Calculated properties

Sb₂Po₂Te (R3̄m, no. 166) by r2SCAN+D4 -> G-modulus 20 GPa, Young's modulus 49 GPa
AlVO3 (R3c) by r2SCANh -> net magnetic moment μ 0.4 μB per atom
Cd2Sc2O5 (Pbam) by DFT (r2SCAN) -> theoretical smallest valence-to-conduction band separation at the same k-point 2.52 eV
FeIn₄Si₅ (P3m1, no. 156) by DFT (r2SCAN) -> volume per atom 21 Å³/atom
Sr₅Sn₂Ge (Ima2, no. 46) by DFT (r2SCAN) -> mass per unit volume 4.28 g/cc, energy above the convex hull of competing phases 6 meV per atom, energy of cohesion 3.16 eV/atom, density of states at the Fermi level 0.13 per eV per atom
AlWO2Cl4 (C2/m) by DFT (r2SCAN) -> volume per atom 20 Å³/atom
RbCuCoO₂ (P2₁, no. 4) by r2SCAN+U -> mass per unit volume 4.15 g/cc, energy above the convex hull of competing phases 99 meV per atom
Sb2TeS2 (P2/c), (10-1) surface by r2SCAN+rVV10 (remark: perhaps lowered by a distortion) -> E_surf 0.1 J m⁻²